| Crystal | Symmetry | Case | Theory | Remark | Direction-averaged hole mass m<sub>h</sub> (harmonic mean) [m_0] |
|---|---|---|---|---|---|
| PbFCl-type bismuth oxybromide | - | uniaxial ε_[100] = +1.5%, ε<sub>⊥</sub> = 0 | rev-vdW-DF2 | doubtful | 1.191 |
| Rb2NaBiF6 | P4/mmm | - | DFT (PBEsol) | - | 0.529 |
| lanthanum tantalate | Cmc2<sub>1</sub>, orthorhombic | +1.5% [100]/[010] shear strain | DFT (PBEsol) | doubtful | 2.344 |
| GeHf<sub>2</sub>O<sub>6</sub> | C2, monoclinic | - | DFT (PBEsol) | doubtful | 4.068 |